Calculated properties

## NiPd$_6$Al (space group #65)
r2SCAN results
Drude plasma frequency: 3.41 eV
rms electron group velocity at E$_F$: 3.45 ×10⁵ m/s
product of resistivity and mean free path: 16.8 ×10⁻¹⁶ Ω m²
lowest free-carrier plasma energy: 2.72 eV
ω$_p$,max: 3.74 eV
ρλ along the most favorable axis: 13.9 ×10⁻¹⁶ Ω m²

## HfPt$_6$In (space group #123)
r2SCAN results
Drude plasma frequency: 3.52 eV
rms electron group velocity at E$_F$: 3.89 ×10⁵ m/s
product of resistivity and mean free path: 17.4 ×10⁻¹⁶ Ω m²
lowest free-carrier plasma energy: 3.38 eV
ω$_p$,max: 3.59 eV
ρλ along the most favorable axis: 17.1 ×10⁻¹⁶ Ω m²

## Ba3Ge2N2 (space group P21/m)
r2SCAN+rVV10 results
Drude plasma frequency: 1.97 eV
rms electron group velocity at E$_F$: 4.40 ×10⁵ m/s
product of resistivity and mean free path: 56.1 ×10⁻¹⁶ Ω m²
lowest free-carrier plasma energy: 0.39 eV
ω$_p$,max: 3.32 eV
ρλ along the most favorable axis: 19.7 ×10⁻¹⁶ Ω m²

## Rh$_4$Zn$_2$SnGe (space group #123)
r2SCAN results
Drude plasma frequency: 5.04 eV
rms electron group velocity at E$_F$: 6.64 ×10⁵ m/s
product of resistivity and mean free path: 14.0 ×10⁻¹⁶ Ω m²
lowest free-carrier plasma energy: 4.66 eV
ω$_p$,max: 5.73 eV
ρλ along the most favorable axis: 10.1 ×10⁻¹⁶ Ω m²